Computed values

## CrRu3(001) slab in Pmmn, 9.2 Å thick film
optB88-vdW results
near-Fermi-level density of states (DOS, window half-width ≈ 0.2 eV): 1.003 states/eV per atom

## ScFeGe(100) slab in I4/mmm, 7.8 Å thick film
vdW-DF results
near-Fermi-level density of states (DOS, window half-width ≈ 0.2 eV): 0.979 states/eV per atom
spin polarisation of the electronic states near the Fermi level: -53.38 %
highest spin moment of any atom: 1.680 Bohr magnetons

## Fr2RbSb in P63/mmc
PBEsol results
near-Fermi-level density of states (DOS, window half-width ≈ 0.2 eV): 0.486 states/eV per atom
isotropic shear modulus μ (Hill approximation): 4.92 GPa
Young's modulus (Voigt–Reuss–Hill average): 12.77 GPa
single-crystal elastic constant C11: 17.62 GPa
single-crystal elastic constant C12: 9.00 GPa
single-crystal elastic constant C13: 5.07 GPa

## Ag4Al5 in P-1
PBEsol results
near-Fermi-level density of states (DOS, window half-width ≈ 0.2 eV): 0.296 states/eV per atom
isotropic shear modulus μ (Hill approximation): 32.02 GPa
Young's modulus (Voigt–Reuss–Hill average): 86.89 GPa
νH: 0.357
polycrystalline longitudinal sound velocity: 4.718 km s⁻¹
polycrystalline transverse sound velocity: 2.227 km s⁻¹

## Ca5Pd4Ag(110) slab in P4/mmm, 7.4 Å thick film
LDA results
near-Fermi-level density of states (DOS, window half-width ≈ 0.2 eV): 0.382 states/eV per atom

## RuCoCuAl(110) slab in F-43m, 8.2 Å thick film
HISS results
near-Fermi-level density of states (DOS, window half-width ≈ 0.2 eV): 0.314 states/eV per atom
spin polarisation of the electronic states near the Fermi level: 10.67 %
highest spin moment of any atom: 2.061 Bohr magnetons

## Au2Ga2Sn(0001) slab in P63/mmc, 12.8 Å thick film
rev-vdW-DF2 results
remark: doubtful
near-Fermi-level density of states (DOS, window half-width ≈ 0.2 eV): 0.436 states/eV per atom

## V4MoPt5 in P4/mmm
AM05 results
near-Fermi-level density of states (DOS, window half-width ≈ 0.2 eV): 0.745 states/eV per atom